DFT results

Al5 In3 P6 Sb2 (R3m) by r2SCAN-L (remark: doubtful: so small a gap may close between the k-points) -> calculated band gap 0.02 eV
As4 Ga3 In2 Sb1 (R3m) by PET-MAD-S 1.6 (machine-learned potential) -> enthalpy of formation -0.35 eV/atom